[GGA-PBEsol] GaB4P5 (R3m): bulk modulus K = 137 GPa
[r²SCAN] magnesium selenide (#136), (100) plane strained biaxially by +1.6%: lowest zone-centre optic mode frequency (negative when imaginary) = 32.21 cm⁻¹, mean electronic dielectric constant ε_∞ = 4.114, long-wavelength index of refraction (isotropic average) = 2.028 [measured: unstrained MgSe (rock salt, Fm-3m): refractive index 2.44 (at 589 nm); unstrained MgSe (rock-salt, Fm-3m): electronic permittivity 5.95]
[PET-OMat-S (machine-learned potential)] Pb2PtRhTi2 (#187): bulk modulus K = 120 GPa
[GGA-PBEsol] WPdNi2Ge2 (P4mm): lowest zone-centre optic mode frequency (negative when imaginary) = 89.35 cm⁻¹
[PET-OMat-S (machine-learned potential)] AlGaIn2P4 (#8), (100) plane strained biaxially by -1.2%: volume per atom = 23.1 A^3/atom
[vdW-DF-cx] IrRhZn4Si2 (P-6m2): volume per atom = 14.6 A^3/atom
[LDA] Ta2WMoC4 (P3m1), on the lattice of Ta2WMoN4: theoretical E_g = 0.00 eV
[r²SCAN] Cu2B2S3Se (C2), +2% biaxial strain in the (001) plane (remark: without LO-TO splitting): maximum zone-center phonon frequency (no LO-TO splitting) = 618 cm⁻¹
[GGA-PBEsol] Pt3Nb2 (#139): near-Fermi-level density of states (DOS, window half-width ≈ 0.2 eV) = 0.546 states/eV per atom, VRH shear modulus G = 115.5 GPa, polycrystalline Young's modulus (Hill) = 301.2 GPa, C11 = 454.7 GPa, C12 = 105.6 GPa, C13 = 193.6 GPa
[PET-OMat-S (machine-learned potential)] BeMn3O6 (R3): VRH shear modulus G = 58.45 GPa, polycrystalline Young's modulus (Hill) = 151.5 GPa, C11 = 302.0 GPa, C12 = 100.9 GPa, C13 = 60.63 GPa, C33 = 148.2 GPa
[LDA] Ge2SnS2Se (#156): formation energy from the elements = -0.37 eV atom⁻¹
[MACE-MPA-0 (machine-learned potential)] Ti2TaGe2Si4 (C222): volume per atom = 14.7 A^3/atom
[rVV10] Cd2MnI5Cl (Cm), +1.5% uniaxial strain along [100]: lowest zone-centre optic mode frequency (negative when imaginary) = 31.24 cm⁻¹
[HISS] La3As2Se (#71): volume per atom = 29.1 A^3/atom
[LDA] InAl3P3As (#25): volume per atom = 21.7 A^3/atom
[MACE-MPA-0 (machine-learned potential)] Pd2Ta (#63), (001) plane strained biaxially by +1.6% (remark: doubtful): energy relative to the unstrained structure = 11.20 meV atom⁻¹, mean biaxial stress (tension positive) = 6.710 GPa